Calculated properties

t-HfO2 (100) slab in vacuum (P42/nmc, 8 cation layers), indexed with a = 3.6 Å, b = 3.6 Å, c = 5.2 Å, coverage of 3 NH3 per 37 Å² on each surface | r2SCAN+rVV10 (remark: not checked against measurements; some molecules are loosely bound and turn easily; sensitive to the arrangement of H; the k-mesh can miss a band edge) | IP (surface with the higher vacuum level): 4.87 eV | depth of the valence band maximum below the lower of the two surface vacuum levels: 4.81 eV | electron affinity of the surface with the higher vacuum level: 0.92 eV | E_vac − E_CBM on the side where the vacuum level is lower: 0.87 eV | calculated energy gap (counting any surface states): 3.95 eV
vacuum-separated ZrO2 (101) slab containing 12 cation planes and constructed from the non-centrosymmetric orthorhombic structure (space group Pca2_1), without surface passivation, polar axis along [001], surfaces designated by the film's polarization as cut | r2SCAN+rVV10 (remark: not checked against measurements; the film left that phase as it relaxed, and what it became depends on the search; the k-mesh can miss a band edge) | ionization potential of the positively poled surface: 6.42 eV | ionisation potential at the negatively polarised face: 6.41 eV | EA of the positively polarized surface: 2.43 eV | electron affinity of the negative polar surface: 2.42 eV | calculated energy gap (counting any surface states): 3.99 eV
t-Hf0.5Zr0.5O2 (110) slab in vacuum (P42/nmc, 6 cation layers), indexed using lattice parameters 3.6, 3.6 and 5.2 Å, Hf planes alternating with Zr planes, 1 O-to-NH exchange(s) per 26 Å² on each of the two surfaces | one-shot HSE06 on r2SCAN+rVV10 orbitals and geometries (remark: this method missed its lab check; it may have no barrier to the lower form; sensitive to the arrangement of H; only metastable; the k-mesh can miss a band edge) | average bulk-referenced IP of the two surfaces: 7.72 eV
unsupported (100) slab of rutile TiO2 (space group P42/mnm) containing 6 cation layers, ε∥ = +2% (biaxial), no surface passivation | HSE06 on r2SCAN+rVV10 geometries (remark: not checked against measurements; the k-mesh can miss a band edge) | ionization energy averaged over both surfaces: 8.57 eV | electron affinity referenced to the mean vacuum level of the two surfaces: 4.80 eV | calculated energy gap (counting any surface states): 3.77 eV